Calculated properties

a mean-field microkinetic model on optB88-vdW//rev-vdW-DF2 (worse than guessing on published processes) gives thermal ALD of PtSi on Si-terminated PtSi(011) (axes b < a < c) from Pt(MeCp)(CH3)3, then SiH3CH3 (doses: 10 Pa for 2 s then 100 Pa for 10 s, with 5 s purges) (remark: this model missed its lab check; growth from the precursor alone may be false; the model has no sink for the precursor's carbon, so any that stays limits growth; saturation is unsure, as dense layers rebuild the surface; no growth of PtSi, with solid C favoured; that may be false, as this functional puts deposition too far uphill) a net Pt gain per ALD cycle at a substrate temperature of 100 °C of 0.00 atoms/nm², a net Si gain per ALD cycle at a substrate temperature of 100 °C of 0.00 atoms/nm², a net Pt gain per ALD cycle at a substrate temperature of 200 °C of 0.00 atoms/nm², a net Si gain per ALD cycle at a substrate temperature of 200 °C of 0.00 atoms/nm², a net Pt gain per ALD cycle at a substrate temperature of 300 °C of 0.00 atoms/nm² and a net Si gain per ALD cycle at a substrate temperature of 300 °C of 0.00 atoms/nm².